First-principles data

Crystal  Space group  Case  Theory  Remark  Result
AsOF  Cc  -  r2SCAN and r2SCAN+rVV10  signs depend on the cell's orientation  Pockels coefficient r11 -5.64 pm/V; Pockels coefficient r62 1.55 pm/V; Pockels coefficient r33 1.00 pm/V; Pockels coefficient r53 -0.84 pm/V; Pockels coefficient r23 -0.83 pm/V; Pockels coefficient r42 -0.22 pm/V
Rb2ScSi4O10F  I4/m  -  r2SCAN  -  Rb-projected mean phonon frequency 91 cm-1; Sc-projected mean phonon frequency 297 cm-1; Si-projected mean phonon frequency 603 cm-1; O-projected mean phonon frequency 502 cm-1; F-projected mean phonon frequency 258 cm-1
Cs2NiP2S6  P21/c  -  r2SCAN+rVV10  -  linear strain along a (%) per 1% increase in volume 0.16; percentage b-axis strain at 1% volumetric strain 0.37; percent c-axis strain at 1% volumetric strain 0.33
Ga2AlSb3  I-4m2  at 300 K  r2SCAN+rVV10  -  50% thermal conductivity accumulation frequency at 100 nm grain size 60 cm-1; 90% thermal conductivity accumulation frequency at 100 nm grain size 115 cm-1